VInAsF6 (space group P3)
functional: hybrid DFT (HSE06)
mean atomic volume: 21.7 A^3/atom